First-principles data

According to r²SCAN+U, NbTi2O5 [P1] has a crystallographic density D_x of 5.10 g cm⁻³, a formation energy with respect to competing phases of 33 meV per atom and a density of states at the Fermi level of 0.04 per eV per atom.
According to r²SCAN+rVV10, GaCuCs2I6 [Pm] has a crystallographic density D_x of 4.57 g cm⁻³ and a cohesive energy per atom of 2.71 eV atom⁻¹.
According to r2SCAN meta-GGA, ZrSnGe2 [Pmm2] has a crystallographic density D_x of 7.20 g cm⁻³, a formation energy with respect to competing phases of 113 meV per atom, a cohesive energy per atom of 4.53 eV atom⁻¹ and a density of states at the Fermi level of 0.31 per eV per atom.
At the r2SCAN meta-GGA level, HfTi2O6 [C2/m] shows a crystallographic density D_x of 5.95 g cm⁻³, a formation energy with respect to competing phases of 62 meV per atom and a cohesive energy per atom of 7.06 eV atom⁻¹.
According to r2SCAN meta-GGA, Mg2Cu2O3 [Pm] has a crystallographic density D_x of 5.32 g cm⁻³, a formation energy with respect to competing phases of 35 meV per atom, a cohesive energy per atom of 4.70 eV atom⁻¹ and a density of states at the Fermi level of 0.10 per eV per atom.
At the r2SCAN meta-GGA level, Y2Mg4C3Se [P21/m] shows a crystallographic density D_x of 3.66 g cm⁻³, a formation energy with respect to competing phases of 104 meV per atom, a cohesive energy per atom of 4.51 eV atom⁻¹ and a density of states at the Fermi level of 0.19 per eV per atom.
At the r2SCAN meta-GGA level, Ba2CrRuO6 [P63mc] shows a crystallographic density D_x of 6.37 g cm⁻³ and a cohesive energy per atom of 5.42 eV atom⁻¹.
At the r2SCAN meta-GGA level, LaInGa2O6 [Pnma] shows a crystallographic density D_x of 6.71 g cm⁻³, a formation energy with respect to competing phases of 70 meV per atom and a cohesive energy per atom of 5.32 eV atom⁻¹.
According to r²SCAN+U, VBiO3 [P2_1/c] has a crystallographic density D_x of 8.51 g cm⁻³ and a formation energy with respect to competing phases of 57 meV per atom.
At the r²SCAN+rVV10 level, MnBe2Sb [P21] shows a crystallographic density D_x of 5.51 g cm⁻³, a formation energy with respect to competing phases of 68 meV per atom, a cohesive energy per atom of 3.62 eV atom⁻¹ and a density of states at the Fermi level of 0.29 per eV per atom.
At the r²SCAN+U level, NiMgO2 [R-3m] shows a crystallographic density D_x of 5.18 g cm⁻³ and a formation energy with respect to competing phases of 10 meV per atom.
According to HSE06 hybrid DFT, Cs4TlAgMn2Cl12 [Cmmm] has a crystallographic density D_x of 3.79 g cm⁻³ and a formation energy with respect to competing phases of 62 meV per atom.
According to r²SCAN+U, MoIn2O5 [P1] has a crystallographic density D_x of 6.75 g cm⁻³ and a formation energy with respect to competing phases of 76 meV per atom.
At the r2SCAN meta-GGA level, Mn3SiB [P-6m2] shows a crystallographic density D_x of 5.80 g cm⁻³, a formation energy with respect to competing phases of 376 meV per atom, a cohesive energy per atom of 4.13 eV atom⁻¹ and a density of states at the Fermi level of 0.32 per eV per atom.
According to r²SCAN+U+rVV10, Co11O15Te2 [P-1] has a crystallographic density D_x of 5.95 g cm⁻³.
At the r2SCAN meta-GGA level, NbBeRbO4 [Pna2_1] shows a crystallographic density D_x of 3.67 g cm⁻³, a formation energy with respect to competing phases of 70 meV per atom and a cohesive energy per atom of 5.90 eV atom⁻¹.
According to r2SCAN meta-GGA, MnCaO2 [I-42d] has a crystallographic density D_x of 3.54 g cm⁻³, a formation energy with respect to competing phases of 113 meV per atom and a cohesive energy per atom of 5.20 eV atom⁻¹.
According to r²SCAN+U, Mo2O3 [R-3c] has a crystallographic density D_x of 6.62 g cm⁻³ and a formation energy with respect to competing phases of -79 meV per atom.
According to r2SCAN meta-GGA, MoMnN2 [R3m] has a crystallographic density D_x of 7.42 g cm⁻³, a formation energy with respect to competing phases of -53 meV per atom and a cohesive energy per atom of 5.25 eV atom⁻¹.
According to r²SCAN+rVV10, ZrY2GeTe6 [P-1] has a crystallographic density D_x of 5.57 g cm⁻³, a formation energy with respect to competing phases of 40 meV per atom and a cohesive energy per atom of 4.52 eV atom⁻¹.
At the r2SCAN meta-GGA level, Sc3Ge2 [I4/mcm] shows a crystallographic density D_x of 4.70 g cm⁻³, a formation energy with respect to competing phases of 61 meV per atom, a cohesive energy per atom of 4.83 eV atom⁻¹ and a density of states at the Fermi level of 0.60 per eV per atom.
According to r²SCAN+rVV10, NbTaGe2As6 [C2/m] has a crystallographic density D_x of 7.08 g cm⁻³, a formation energy with respect to competing phases of 64 meV per atom, a cohesive energy per atom of 4.48 eV atom⁻¹ and a density of states at the Fermi level of 0.05 per eV per atom.
At the r2SCAN meta-GGA level, Li7SbTe2 [Imm2] shows a crystallographic density D_x of 3.36 g cm⁻³, a formation energy with respect to competing phases of 28 meV per atom and a cohesive energy per atom of 2.80 eV atom⁻¹.
At the r²SCAN+U level, Sr2AlGeRu2O10 [Pc] shows a crystallographic density D_x of 5.18 g cm⁻³ and a formation energy with respect to competing phases of 33 meV per atom.